Simulation summary

With r2SCAN+D3(BJ)-ATM, we obtain for the neutral palladium vacancy (V_Pd) in MgPdCuO4 (Imma) (28-atom cell, chemical potentials of the pure elements) a formation energy of 4.24 eV.
With r²SCAN, we obtain for Pd substituting for Al in V3Al (Pm-3n) (1 in 8) a density of states within about 0.4 eV of the Fermi level of 1.233 states/eV per atom, a spin polarisation near the Fermi level of -5.69 % and a largest spin moment on one atom of 0.323 μB.
Calculations on MgZnPb6S6Se2 (Imm2) with PBEsol yield a volume of 24.2 Å³/atom.
Calculations on NaCaCrH6 (F-43m) with HSE06 yield a calculated widest gap near the Fermi level of 4.093 eV, a calculated gap between filled and empty levels of 4.093 eV and a largest spin moment on one atom of 2.251 μB.
With r²SCAN, we obtain for Mg3RhAl3Si2 (P-62m) a formation energy of -0.36 eV/atom.
Calculations on Mg2Rh3In (P4/mmm) with r2SCAN+SOC yield a density of states within about 0.4 eV of the Fermi level of 0.438 states/eV per atom.
With PET-OMat-S (machine-learned potential), we obtain for a neutral Ga vacancy (next to 4 N) in Ga3N2As (P63mc) (48-atom cell, from the pure elements) a formation energy of 2.48 eV.
With r²SCAN, we obtain for a CaNi2Ga(10-10) slab (P6_3/mmc) (thickness t = 7.1 Å) a density of states within about 0.2 eV of the Fermi level of 0.541 states/eV per atom.